DFT-PBEsol gives the (010) surface of TaW2Mo3 in Cmm2 (4.5 Å film) a calculated E<sub>gap</sub> of 0.00 eV. DFT-PBE predicts that FeCoB in Ima2, no. 46 has a calculated E<sub>gap</sub> of 0.00 eV.